intermetallic NaPt₂Al (space group No. 123) was studied in r2SCAN+rVV10, where its formation energy equals -0.73 eV per atom.
Within r2SCAN meta-GGA, lithium molybdenum oxide (Li₄₇MoO₂₄) (space group No. 6) is found to have a formation energy of -1.79 eV per atom.
Within r2SCAN meta-GGA, Zr3C2Bi2 (space group R-3m) is found to have a formation energy of -0.79 eV per atom.
Within r2SCAN meta-GGA, Ce₂SbO₂ (space group No. 164) is found to have a formation energy of -2.80 eV per atom.
Within r2SCAN meta-GGA, calcium gold arsenide (Ca₂AuAs) (space group No. 11) is found to have a formation energy of -1.15 eV per atom.
Within r2SCAN meta-GGA, scandium aluminum nitride (ScAl₃N₄) (space group No. 121) is found to have a formation energy of -1.59 eV per atom.
MgSiN₂ (magnesium silicon nitride) (space group No. 166) was studied in r2SCAN meta-GGA, where its formation energy equals -1.08 eV per atom.
Within r2SCAN meta-GGA, InAgSi₂O₆ (space group No. 15) is found to have a formation energy of -2.29 eV per atom.
Ga₅InSe₄S₂ (space group No. 8) was studied in r2SCAN+rVV10, where its formation energy equals -0.68 eV per atom.
Hg3Cd7F20 (space group C2/m) was studied in r2SCAN+rVV10, where its formation energy equals -2.27 eV per atom.
yttrium ruthenium antimonide (Y₅Ru₂Sb) (space group No. 140) was studied in r2SCAN meta-GGA, where its formation energy equals -0.58 eV per atom.
Within r2SCAN meta-GGA, Y₂AsO₈P (space group No. 119) is found to have a formation energy of -2.96 eV per atom.